{"formula": "monoclinic W3MoSTe7", "sg": "Pm, #6", "case": "two-dimensional structure, 2 layers", "xc": "PBE+rVV10L", "density of states within about 0.2 eV of the Fermi level [states/eV per atom]": 0.277}
{"formula": "monoclinic HfNbSe4", "sg": "P2/m, #10", "case": "two-dimensional structure, 1 layer", "xc": "GGA-PBEsol", "density of states within about 0.2 eV of the Fermi level [states/eV per atom]": 0.415}
{"formula": "orthorhombic ZrTi2N3", "sg": "Immm, #71", "xc": "GGA-PBEsol", "density of states within about 0.2 eV of the Fermi level [states/eV per atom]": 0.413}
{"formula": "2H-TaS2", "xc": "r2SCAN+rVV10", "density of states within about 0.2 eV of the Fermi level [states/eV per atom]": 0.754}
{"formula": "monoclinic Ti3CuAl2", "sg": "P2/m, #10", "xc": "GGA-PBEsol", "density of states within about 0.2 eV of the Fermi level [states/eV per atom]": 1.060, "largest spin moment on one atom [μB]": 0.001}
{"formula": "tetragonal NiAgCu2", "sg": "I-4m2, #119", "xc": "LDA", "density of states within about 0.2 eV of the Fermi level [states/eV per atom]": 0.475, "mean Fermi velocity [10⁵ m/s]": 5.766}
{"formula": "Pt2Si", "sg": "I4/mmm", "xc": "r²SCAN", "density of states within about 0.2 eV of the Fermi level [states/eV per atom]": 0.234, "mean Fermi velocity [10⁵ m/s]": 11.31}
{"formula": "trigonal Hf2CN", "sg": "P-3m1, #164", "case": "(10-10) surface, 5.4 Å film", "xc": "LDA", "density of states within about 0.2 eV of the Fermi level [states/eV per atom]": 0.737}
{"formula": "WTiO4", "sg": "I-4m2", "case": "(100) surface, 5.9 Å film", "xc": "GGA-PBE", "density of states within about 0.2 eV of the Fermi level [states/eV per atom]": 0.549}
{"formula": "trigonal Pd3PtTe4", "sg": "P-3m1, #164", "xc": "LDA", "density of states within about 0.2 eV of the Fermi level [states/eV per atom]": 0.500}
{"formula": "HfWO4", "sg": "P4/mmm", "xc": "LDA", "density of states within about 0.2 eV of the Fermi level [states/eV per atom]": 0.680}
{"formula": "MnGaGe", "sg": "P4/nmm", "case": "(100) surface, 5.9 Å film", "xc": "GGA-PBE", "density of states within about 0.2 eV of the Fermi level [states/eV per atom]": 0.745, "largest spin moment on one atom [μB]": 2.855}
{"formula": "Hf2ZrC3", "sg": "P-3m1", "case": "(10-10) surface, 5.7 Å film", "xc": "GGA-PBE", "density of states within about 0.2 eV of the Fermi level [states/eV per atom]": 0.692}
{"formula": "TiO2", "case": "(001)-oriented slab, about 9 Å thick, with Se for the outermost O", "xc": "LDA", "density of states within about 0.2 eV of the Fermi level [states/eV per atom]": 0.501, "spin polarisation near the Fermi level [%]": 50.92, "largest spin moment on one atom [μB]": 0.439}
{"formula": "HfRu", "case": "(110) film, about 11 Å thick, with Li for the outermost Hf", "xc": "GGA-PBEsol", "density of states within about 0.2 eV of the Fermi level [states/eV per atom]": 0.739}
{"formula": "tetragonal ordered Ta0.5Nb0.5C", "sg": "P4/mmm, #123", "case": "(110) surface, 6.7 Å film", "xc": "optB88-vdW", "density of states within about 0.2 eV of the Fermi level [states/eV per atom]": 0.420}
{"formula": "AuZn", "sg": "P63/mmc", "case": "(10-10) surface, 13.6 Å film", "xc": "GGA-PBEsol", "density of states within about 0.2 eV of the Fermi level [states/eV per atom]": 0.286}
{"formula": "orthorhombic TaW2", "sg": "Fmmm, #69", "case": "(001) surface, 13.5 Å film", "xc": "GGA-PBEsol", "density of states within about 0.2 eV of the Fermi level [states/eV per atom]": 0.604}
{"formula": "monoclinic TaWMo3", "sg": "Cm, #8", "case": "(010) surface, 8.9 Å film", "xc": "GGA-PBEsol", "density of states within about 0.2 eV of the Fermi level [states/eV per atom]": 0.783}
{"formula": "Au", "sg": "Fm-3m", "xc": "PBEsol+D3(BJ)", "density of states within about 0.2 eV of the Fermi level [states/eV per atom]": 0.237, "mean Fermi velocity [10⁵ m/s]": 16.40}
{"formula": "cubic YSn3", "sg": "Pm-3m, #221", "case": "(111) surface, 5.3 Å film", "xc": "GGA-PBE", "remark": "doubtful", "density of states within about 0.2 eV of the Fermi level [states/eV per atom]": 0.504}
{"formula": "SnGeSe4", "sg": "P2/m", "case": "sheet, 2 layers", "xc": "LDA", "remark": "doubtful", "density of states within about 0.2 eV of the Fermi level [states/eV per atom]": 0.151}
{"formula": "orthorhombic Ta2WMoSi8", "sg": "Cmm2, #35", "case": "(010) surface, 12.0 Å film", "xc": "GGA-PBEsol", "density of states within about 0.2 eV of the Fermi level [states/eV per atom]": 0.462}
{"formula": "hexagonal RhCo", "sg": "P63/mmc, #194", "xc": "GGA-PBEsol", "density of states within about 0.2 eV of the Fermi level [states/eV per atom]": 1.496, "mean Fermi velocity [10⁵ m/s]": 2.973, "spin polarisation near the Fermi level [%]": -11.45, "shear modulus (Hill average) [GPa]": 117.1, "Young's modulus (Hill average) [GPa]": 299.9, "elastic constant C11 [GPa]": 427.8}